[HSE06] cubic In2O3, fluorine interstitial (remark: further charges may be stable): trap level Et − Ev (-1/0) = 0.85 eV, trap depth Ec − Et (-1/0) = 1.75 eV
[r2SCAN with HSE06 band edges] Cu2Sr4O7 (No. 14), interstitial copper (remark: further charges may be stable): trap level Et − Ev (+1/+3) = 0.22 eV, trap depth Ec − Et (+1/+3) = 1.95 eV
[r2SCAN with HSE06 band edges] zircon-type CrCaO4, nitrogen atom occupying an oxygen lattice site: trap level Et − Ev (-1/0) = 2.57 eV, trap depth Ec − Et (-1/0) = 1.13 eV
[r2SCAN+rVV10 with HSE06 band edges] InGeSe (No. 166), nitrogen atom occupying a selenium lattice site: trap level Et − Ev (-1/0) = 0.02 eV, trap depth Ec − Et (-1/0) = 0.72 eV
[DD-RSH-CAM] γ-Ge3N4 (Fd-3m), N vacancy: trap level Et − Ev (-1/0) = 3.24 eV, trap depth Ec − Et (-1/0) = 0.59 eV
[r2SCAN+rVV10 with HSE06 band edges] AgGaTe2 (I-42d), Ag vacancy: trap level Et − Ev (-1/0) = 0.03 eV
[DD-RSH-CAM] C9H7AgN2 (P21), C vacancy, site 2a at 0.43 0.62 0.99: trap level Et − Ev (-2/0) = 4.79 eV, trap depth Ec − Et (-2/0) = 0.22 eV
[HSE06] GaN, oxygen atom occupying a nitrogen lattice site adjacent to a tin atom occupying a gallium lattice site: trap level Et − Ev (0/+2) = 2.45 eV, trap depth Ec − Et (0/+2) = 0.75 eV